Computed values

1. C₆H₁₈Cl₂CoN₁₈O₄ (P1, No. 1): r²SCAN+rVV10 average net Bader charge per Co atom 1.16 e, average net Bader charge per C atom 1.34 e, average net Bader charge per O atom -1.06 e, average net Bader charge per N atom -0.82 e, average net Bader charge per H atom 0.40 e, average net Bader charge per Cl atom 1.28 e
2. La₂MgAu₄Al₃ (P-4m2, No. 115): r2SCAN average net Bader charge per La atom 1.60 e, average net Bader charge per Mg atom 1.52 e, average net Bader charge per Au atom -2.30 e, average net Bader charge per Al atom 1.50 e
3. CaEuPb₂ (P4/mmm, No. 123): r2SCAN average net Bader charge per Ca atom 1.32 e, average net Bader charge per Eu atom 1.17 e, average net Bader charge per Pb atom -1.24 e
4. Gd₃Cu₂Ge₄ (C2/m, No. 12): r2SCAN average net Bader charge per Gd atom 1.56 e, average net Bader charge per Cu atom -0.49 e, average net Bader charge per Ge atom -0.93 e
5. Cs2Cu2ZrSe4 (C222): r²SCAN+rVV10 average net Bader charge per Cs atom 0.78 e, average net Bader charge per Cu atom 0.31 e, average net Bader charge per Zr atom 1.82 e, average net Bader charge per Se atom -1.00 e
6. MgZn₂In (Amm2, No. 38): r2SCAN average net Bader charge per Mg atom 1.52 e, average net Bader charge per Zn atom -0.72 e, average net Bader charge per In atom -0.07 e
7. FeZrF₆ (Immm, No. 71): r²SCAN+U average net Bader charge per Fe atom 1.66 e, average net Bader charge per Zr atom 2.91 e, average net Bader charge per F atom -0.76 e
8. Cs₂KTe₃ (Cmcm, No. 63): r²SCAN+rVV10 average net Bader charge per Cs atom 0.76 e, average net Bader charge per K atom 0.79 e, average net Bader charge per Te atom -0.77 e
9. Pd₅In₂Ga (Pbam, No. 55): r2SCAN average net Bader charge per Pd atom -0.42 e, average net Bader charge per In atom 0.76 e, average net Bader charge per Ga atom 0.59 e
10. Zr3V2Ga3 (P63/mcm): r2SCAN average net Bader charge per Zr atom 1.12 e, average net Bader charge per V atom 0.62 e, average net Bader charge per Ga atom -1.53 e
11. Rb₂Li₃GaS₄ (Ibam, No. 72): r2SCAN average net Bader charge per Rb atom 0.83 e, average net Bader charge per Li atom 0.88 e, average net Bader charge per Ga atom 1.25 e, average net Bader charge per S atom -1.38 e
12. PtGaCrO₆ (P4₂nm, No. 102): r2SCAN average net Bader charge per Pt atom 1.84 e, average net Bader charge per Ga atom 2.05 e, average net Bader charge per Cr atom 2.14 e, average net Bader charge per O atom -1.00 e
13. Ta₄ZnSi (P4/mcc, No. 124): r2SCAN average net Bader charge per Ta atom 0.62 e, average net Bader charge per Zn atom -1.08 e, average net Bader charge per Si atom -1.39 e
14. La₃Mg₇Al₄ (C2/m, No. 12): r2SCAN average net Bader charge per La atom 1.21 e, average net Bader charge per Mg atom 1.07 e, average net Bader charge per Al atom -2.77 e
15. AcRuOsSi₂ (I-4m2, No. 119): r2SCAN average net Bader charge per Ac atom 1.75 e, average net Bader charge per Ru atom -0.94 e, average net Bader charge per Os atom -1.60 e, average net Bader charge per Si atom 0.39 e
16. KAgMnBr5 (C2/c): r²SCAN+U+rVV10 average net Bader charge per K atom 0.86 e, average net Bader charge per Ag atom 0.67 e, average net Bader charge per Mn atom 1.31 e, average net Bader charge per Br atom -0.57 e